First-principles data

According to hybrid DFT (HSE06), interstitial Cd (Cd_i) in diamond cubic silicon in Fd-3m (charge +1, spin 1/2, about Td symmetry, nucleus: Si with 4 Si at 2.34 to 2.47 Å and 1 Cd at 2.54 Å, 2.54 Å from the atom with the most spin, mean of 4 alike) (remark: this charge is never the stable one; probably depends on the cell's size; the isotropic part lacks core polarization) has an isotropic part of the ²⁹Si hyperfine tensor of -57.6 MHz and a ²⁹Si dipolar hyperfine coupling T (A∥ = a_iso + 2T) of 0.97 MHz.

At the hybrid DFT (HSE06) level, O on C's site next to a vacancy of Si in 4H-SiC in P63mc (4H polytype, charge 0, spin 1, on the hexagonal site of C and the quasi-cubic site of Si, about Cs symmetry, nucleus: Si with 4 C at 1.82 to 1.90 Å, 1.82 Å from the atom with the most spin, mean of 2 alike, the higher in isotropic coupling's size of 2 such) (remark: the isotropic part lacks core polarization) shows an isotropic part of the ²⁹Si hyperfine tensor of 14.5 MHz and a ²⁹Si dipolar hyperfine coupling T (A∥ = a_iso + 2T) of 0.14 MHz.